Calculated properties

Compound & Space group & System & Theory & Remark & Result \\
\hline
antipolar orthorhombic (Pbca) ZrO2 with Be on 3.12% of the cation sites and compensating vacancies on 1.56% of the O sites & - & clamped to the polar phase's (111) plane at 0% biaxial strain, in its own lowest orientation, one quasi-random Zr31BeO63 cell & r2SCAN+rVV10 & not checked against measurements & energy relative to the polar Pca21 film -8.1 meV per formula unit \\
hydroxylated monoclinic ZrO₂(1̄11) surface (4.5 bridging OH/nm²) & - & Zr atom (in C4H12N2Zr; bonded to 2 N, and to 4 O of the surface) of the adsorbed product of the step O-H* + O-Zr(NMe2)3* → (O)2Zr(NMe2)2* + HNMe2 (earlier: Zr(NMe2)4 binds at O-H and loses NMe2 as HNMe2), coverage 0.75 per nm² & PBEsol ΔSCF on r2SCAN+rVV10 geometries & its lab check passed, but had no case like this; its calibration, in a metal, may not carry over; the product may have lower forms; less sure for a transition metal in a compound & core-level Zr 3d5/2 binding energy (from the vacuum level of the adsorbate-free surface, calibrated to one measured line) 184.90 eV \\
etch reaction in which H₃PO₄ in water breaks the Zn-O bond of Zn(OH)(H₂O)₂-OIn(OH)₂(H₂O) (a cluster mimicking IGZO, ITO or another oxide of In, Ga, Zn or Sn) & - & 3 further explicit waters, etchant at 1 mol/L, a path on which the metal first binds the new group & ωB97M-V/C-PCM//B3LYP-D4 & this method missed its lab check; includes the metal's uptake of water; the metal may hold too few waters; forms with a further bridge, which can be much lower, were left out & Gibbs energy of the reactant complex relative to the separated reactants (25 °C) -76.9 kJ/mol; Gibbs energy of the first transition state relative to the separated reactants (Zn-O forms, 25 °C) -71.6 kJ/mol; Gibbs energy of the intermediate relative to the separated reactants (with the bond whole and a new group other than water on the metal, 25 °C) -94.5 kJ/mol; Gibbs energy of the second transition state relative to the separated reactants (Zn-O breaks and H transfer, 25 °C) -60.3 kJ/mol \\
amorphous InGaZnO_x (In/Ga/Zn molar ratio 1/3/2) & - & O atom (neighbours Ga at 1.83 Å (which has 4 O), Ga at 1.86 Å (4 O), Zn at 1.99 Å (4 O)), defect-free, quenched sample 8 & r2SCAN ΔSCF & not checked against measurements; a learned potential made the glass & core-level O 1s binding-energy shift (relative to its element's mean in the defect-free film) 0.18 eV \\
reaction Mo(NH2)Cp2* + H* → Mo(NH2)(Cp)* + CpH* on Mo/N-terminated β-Mo2N(001) & - & - & r2SCAN+rVV10//rev-vdW-DF2 & this method puts whole depositions too far uphill; an adsorbate's ring lies on the surface, and has nearly left its metal & reaction energy (each species adsorbed separately) -0.88 eV \\
intermediate of the gas-phase protolysis Ru(CH3)Cp(CO)2 + CH3OH → Ru(CH3O)Cp(CO)2 + CH4 & - & singlet, in which the incoming O or N is bound to a CO's carbon & PW6B95-D3(BJ)//ωB97X-D3(BJ) & not checked against measurements & enthalpy at 298 K relative to the separated reactants 43.9 kJ/mol \\
zinc-blende ZnS & F-43m & Ir on Zn's site & DFT-r2SCAN & this charge state isn't settled & Bader charge of the Ir atom (defect charge +1) 0.55 e \\
tetragonal GeO₂ & - & gold substitutional on germanium (Au(Ge)), net spin 1 μB at charge 0 and 2 μB at charge -1 & DD-r2SCAN & such values missed their lab check & relaxation energy (charge 0, from the geometry of charge -1) 1.17 eV; Huang Rhys factor (charge 0, from the geometry of charge -1) 16; effective phonon energy (charge 0, along the 0/-1 configuration coordinate) 70 meV; relaxation energy (charge -1, from the geometry of charge 0) 1.27 eV; Huang Rhys factor (charge -1, from the geometry of charge 0) 18; effective phonon energy (charge -1, along the 0/-1 configuration coordinate) 67 meV \\